Computed values

| Crystal | Symmetry | measured | Theory | Remark | ΔEf [eV atom⁻¹] |
|---|---|---|---|---|---|
| AuCuO2 | P2_1/m, #11 | - | rev-vdW-DF2 | - | -0.34 |
| K2TeS3 | P21/c | - | LDA | doubtful: it includes the strain energy of another functional's geometry | -0.81 |
| plutonium(III) oxyfluoride | P4/nmm, #129 | - | GGA-PBEsol | - | -3.46 |
| ZrTi3V6Ir2 | R3m | - | BEEF-vdW | - | -0.38 |
| Mg5Se4Te | I-4m2 | - | HSE | - | -1.33 |
| AgZrHf | P4/mmm, #123 | - | MS0 | doubtful: it includes the strain energy of another functional's geometry | -0.18 |
| Ti4VAl | Amm2 | - | r²SCAN | - | -0.12 |
| Pt3NiFe4 | I4/mmm, #139 | - | GGA-PBEsol | - | -0.16 |
| Sr2Pt8Sb5P7 | P1 | - | optB88-vdW | doubtful: it includes the strain energy of another functional's geometry | -0.61 |
| YZrBi | I4/mmm | - | GGA-PBEsol | - | -0.65 |
| bismuth indate | R3c, #161 | - | LDA | doubtful: it includes the strain energy of another functional's geometry | -1.76 |
| GaAgSTe | I2_12_12_1, #24 | - | GGA-PBEsol | - | -0.34 |
| PbGaIO6 | P312, #149 | - | HSE | - | -0.96 |
| kotulskite (PdTe) | P63/mmc | formation enthalpy = -37.7 kJ/mol (kotulskite, 298.15 K) | rev-vdW-DF2 | - | -0.27 |
| InNiPdY | F-43m, #216 | - | GGA-PBEsol | - | -0.59 |
| Zr2MgBaO6 | I-42m, #121 | - | GGA-PBEsol | - | -3.16 |